Calculated properties

reaction of adsorbed cyclo[C(CH₃)(O)CHCHCHCH] with adsorbed O to adsorbed cyclo[C(CH₃)(O)CHCCHCH] and OH on Rh(100)
functional: optB88-vdW//rev-vdW-DF2
remark: not checked against measurements
reaction energy (each species adsorbed separately): 0.48 eV

(101)-oriented alpha-cristobalite SiO₂ with a silanol number of 4.9 OH/nm2 (all single silanols), reaction O-H* + [Cu(iPr-amd)]2 → O-Cu2(iPr-amd)* + HiPr-amd (first ligand exchange; iPr-amd = N,N'-diisopropylacetamidinato), cell area 1.63 nm²
functional: HSE06-D3(BJ)//r2SCAN+rVV10 with a ωB97M-V cluster correction
remark: not checked against measurements
reaction energy (from the separated reactants to the separated products): -0.15 eV

surface reaction H₂O* + F* ⟶ HF* + OH* on the Ir(100) slab
functional: rev-vdW-DF2
remark: not checked against measurements
reaction energy (each species adsorbed separately): 0.02 eV

reaction Ru(CH3NC(CH3)NCH2)(Me-amd)* → Ru(Me-amd)* + CH3NC(CH3)NCH2* on Ru(10-15), Me-amd: N,N'-dimethylacetamidinate
functional: optB88-vdW//rev-vdW-DF2
remark: this method puts whole depositions too far uphill
reaction energy (each species adsorbed separately): -0.38 eV